First-principles data

| formula | symmetry | case | functional | remark | ΔE_f [eV/atom] |
|---|---|---|---|---|---|
| hexagonal MgNi₆As₃P | P6̄m2 | - | PBEsol | - | -0.4 |
| orthorhombic Cd₂ZnSeTe₂ | Cmc2₁ | - | PET-MAD-S 1.6+D3(BJ) (machine-learned potential) | - | -0.6 |
| orthorhombic Ca₃Pt₂Au | Cmmm | - | optPBE-vdW | doubtful: it includes the strain energy of another functional's geometry | -1.0 |
| orthorhombic NbW₃Mo₈ | Cmmm | - | optB88-vdW | doubtful: it includes the strain energy of another functional's geometry | 0.0 |
| monoclinic Mg₂Hg₈SeS₇Te₂ | C2 | - | SevenNet-0+D3(BJ) (machine-learned potential) | - | -0.4 |
| trigonal Mo₂CoNi₂Si₄ | P3̄m1 | - | PET-OMat-S (machine-learned potential) | - | -0.2 |
| monoclinic niobium oxydibromide | C2 | atomically thin sheet, number of layers: 1 | MACE-MPA-0+D3(BJ) (machine-learned potential) | - | -1.7 |
| monoclinic MgCdTi₂N₄ | Pc | - | AM05 | doubtful: it includes the strain energy of another functional's geometry | -1.0 |